{"formula": "amorphous phase of In-Ga-Zn-O with 2:3:1 cation stoichiometry", "case": "O atom (neighbours Ga at 1.84 Å (which has 4 O), Ga at 2.06 Å (5 O), In at 2.08 Å (4 O)), defect-free quenched configuration #7", "xc": "LAK ΔSCF on r2SCAN geometries", "remark": "not checked against measurements; a learned potential made the glass", "core-level O 1s binding-energy shift (relative to its element's mean in the defect-free film) [eV]": -0.07}
{"formula": "a-In-Zn-O (cation ratio In:Zn = 1:1)", "case": "O atom (neighbours Zn at 1.97 Å (which has 4 O), In at 2.11 Å (5 O), In at 2.18 Å (6 O), In at 2.61 Å (4 O); 2.88 Å from the defect) at an O vacancy with one H 2.0 Å away (charge -1; as H on metal; the missing O was bonded to 1 In and 3 Zn; the metals nearest to the vacant site are In at 1.6 Å, Zn at 1.9 Å, Zn at 2.1 Å, Zn at 2.6 Å and Zn at 3.3 Å)", "xc": "LAK ΔSCF on r2SCAN geometries", "remark": "not checked against measurements; a learned potential made the glass; it may ionize in a larger cell; metals trap two of the electrons, and in HSE06 such forms are almost never as stable as charge +1; without the cell's charged background, about 0.2 eV higher per unit of positive charge", "core-level O 1s binding-energy shift (relative to its element's mean in the defect-free film) [eV]": -0.21}
{"formula": "HfO2 (monoclinic, (001) orientation) on SiO2 (amorphous)", "case": "O atom (bonded to 2 Si at 1.57 to 1.76 Å with an angle of 133°; 2.3 Å from the defect's centre; 5.0 Å into the amorphous SiO2 from the interface) at interstitial H (charge -1; 4.7 Å into the amorphous SiO2 from the interface) in a stack", "xc": "HSE06 ΔSCF", "remark": "atoms' shifts narrowly missed their lab check; one small model of the interface; includes this model's interface dipole", "core-level O 1s binding-energy shift (relative to the mean line inside the monoclinic HfO2 without the defect) [eV]": -0.97}